Simulation summary

## Cr₂F₅ (C2/c), -1.5% uniaxial strain along [010]
revPBE results
theoretical band gap: 0.26 eV

## BaB3C5 (Amm2)
r²SCAN results
theoretical band gap: 0.00 eV